DFT results

Calculations on tantalum(III) nitride (P-62m, #189) with r²SCAN yield a shear modulus of 199 GPa and a Young's modulus of 497 GPa. Experiment gives it a Young's modulus of 575.65 GPa (ε, 293 K).